Calculations on AcO4Ta in C2/c with r²SCAN yield a formation energy of -3.51 eV/atom.
Calculations on Ca4O5Sn in P2_1/c with r²SCAN yield a formation energy of -2.83 eV/atom.